Computed values

Calculations on InGaSeTe [Fmmm] (under uniaxial strain of +1.2% in the [100] direction) with SevenNet-0 (machine-learned potential) yield a V/N of 29.7 Å^3/atom.